DFT results

| crystal | symmetry | case | functional | result |
|---|---|---|---|---|
| Ru₂SrGeP | I4mm | neutral oxygen in an interstitial position, 25-atom cell | DFT-HSE06 | density of states N(E) averaged over approximately E_F ± 0.4 eV 0.268 states/eV per atom |
| Hf2TiV2S10 | P-3m1 | neutral S vacancy (site 2 of 5), 45-atom cell | DFT-r2SCAN | density of states N(E) averaged over approximately E_F ± 0.4 eV 0.376 states/eV per atom; spin polarization ratio near the Fermi energy 84.74 %; total spin moment m_s of the cell 8.001 μ_B; largest local magnetic moment (spin contribution) 1.251 μ_B |
| Pd₃Rh | Pm3̄m | - | BEEF-vdW | density of states N(E) averaged over approximately E_F ± 0.4 eV 1.805 states/eV per atom |
| Pb₃NiY₅ | P6₃/mcm | neutral yttrium-on-lead antisite defect, 36-atom cell | DFT-HSE06 | density of states N(E) averaged over approximately E_F ± 0.4 eV 0.579 states/eV per atom |
| γ-MoC | P-6m2 | Sb substituting for Mo, 1 in 18 | r2SCAN+SOC | density of states N(E) averaged over approximately E_F ± 0.4 eV 0.262 states/eV per atom |
| Ag₅Sc₄Mg | P4/mmm | neutral vacant silver site (site 2 of 3), 40-atom cell | DFT-PBEsol | density of states N(E) averaged over approximately E_F ± 0.4 eV 0.920 states/eV per atom |
| ZnPt₂RhO₆ | Cmmm | - | DFT-HSE06 | density of states N(E) averaged over approximately E_F ± 0.4 eV 0.096 states/eV per atom; spin polarization ratio near the Fermi energy -61.44 % |
| TiW | I4/mmm | Ta substituting for Ti (14-fold site), 1 in 16 | MVS | density of states N(E) averaged over approximately E_F ± 0.4 eV 1.212 states/eV per atom |